Computed values

Crystal	Symmetry	Functional	Remark	E_f [eV atom⁻¹]
In5Sb3Se3	Pmm2, No. 25	r2SCAN	-	-0.41
Ca2OS	R-3m, No. 166	PBEsol	-	-2.51
IrAgZn4Si2	P-6m2, No. 187	PBEsol	-	-0.05
Ti3Mo2Pt	P4/mmm, No. 123	HSE06	-	-0.42
VNiAs	P-62m, No. 189	r2SCAN	-	-0.42
Cs2Mg2SnTe4	C2/m	r²SCAN+SOC	-	-1.01
In4Se3	R-3m, No. 166	HSE06	-	-0.41
GaAl4P5	I-4	r²SCAN+D3(BJ)	doubtful: it includes the strain energy of another functional's geometry	-0.68
KSeO2F	P21/m	PBEsol	-	-1.60
Sr2GeI6	R-3m	rVV10	-	-1.59
Mg4TaPN6	Cm, No. 8	LAK	doubtful: it includes the strain energy of another functional's geometry	-1.20
Hf5Pd3	P4/mmm	SCAN	doubtful: it includes the strain energy of another functional's geometry	-0.59